First-principles data

| Formula | Case | Method | Result |
|---|---|---|---|
| an isolated pair of neutral O and Sn atoms | lowest electronic state found, positive if the Sn end is positive | scalar-relativistic r²SCAN | μ at 0.2 Å separation -1.66 D; μ at 0.25 Å separation -2.40 D; μ at 0.3 Å separation -2.66 D; μ at 0.35 Å separation -3.11 D; μ at 0.4 Å separation -3.40 D; μ at 0.45 Å separation -2.55 D |
| gaseous InEt(hmds) | name: (bis(trimethylsilyl)amido)(ethyl)indium | ωB97M-V without VV10//ωB97X-D3(BJ) | dipole moment μ 1.02 D |
| gaseous [InH2(OMe)]2 | - | PBE0-D3(BJ) | μ 0.04 D; HOMO level -7.55 eV; calculated HOMO–LUMO gap 6.68 eV; E_ZPE 285.5 kJ/mol; S°_298 451 J/(mol K); wavenumber of the strongest IR-active mode in the harmonic approximation 577 cm^-1 |
| lithium–niobium neutral-atom pair in isolation | lowest state found, a positive value means Nb is the positive end of the dipole | scalar-relativistic r²SCAN | μ at 1.4 Å separation 0.97 D; μ at 1.5 Å separation -2.63 D; μ at 1.6 Å separation -2.13 D; μ at 1.8 Å separation -1.64 D; μ at 2 Å separation -1.63 D; μ at 2.2 Å separation -1.92 D |
| gaseous HfF4(AsH3) | name: (arsine)tetrafluorohafnium | ωB97M-V without VV10//ωB97X-D3(BJ) | dipole moment μ 4.26 D |
| gaseous Mo(C5H5)(allyl)(CO)2 | from the crystal with space group P21/c, 8 formula units per primitive cell, hypothetical packing copied from the Cr analogue, an ordered model of a disordered crystal | rev-vdW-DF2 | μ 4.75 D; d_avg(Mo–C) 2.263 angstrom |
| gaseous Si(iBu)Cl3 | - | PBE0-D3(BJ) | μ 2.33 D; HOMO level -8.81 eV; calculated HOMO–LUMO gap 8.43 eV; E_ZPE 336.2 kJ/mol; S°_298 439 J/(mol K); wavenumber of the strongest IR-active mode in the harmonic approximation 594 cm^-1 |
| gaseous Ti(OH)4 | - | PBE0-D3(BJ) | μ 0.01 D; HOMO level -9.03 eV; calculated HOMO–LUMO gap 7.89 eV; E_ZPE 135.6 kJ/mol; S°_298 366 J/(mol K); wavenumber of the strongest IR-active mode in the harmonic approximation 3943 cm^-1 |
| gaseous Mo(CF3)Cl5 | name: pentachloro(trifluoromethyl)molybdenum | ωB97M-V without VV10//ωB97X-D3(BJ) | dipole moment μ 0.77 D |
| gaseous As(NHMe)3 | - | PBE0-D3(BJ) | μ 0.83 D; HOMO level -6.18 eV; calculated HOMO–LUMO gap 5.98 eV; E_ZPE 429.9 kJ/mol; S°_298 429 J/(mol K); wavenumber of the strongest IR-active mode in the harmonic approximation 2990 cm^-1 |
| an isolated pair of neutral K and Rb atoms | lowest electronic state found, positive if the Rb end is positive | scalar-relativistic r²SCAN | μ at 1.2 Å separation 0.03 D; μ at 1.3 Å separation -0.70 D; μ at 1.4 Å separation -0.39 D; μ at 1.5 Å separation -0.08 D; μ at 1.6 Å separation 0.15 D; μ at 1.8 Å separation 0.44 D |
| neon–titanium neutral-atom pair in isolation | lowest state found, a positive value means Ti is the positive end of the dipole | scalar-relativistic r²SCAN | μ at 2.6 Å separation -0.83 D; μ at 2.8 Å separation -0.60 D |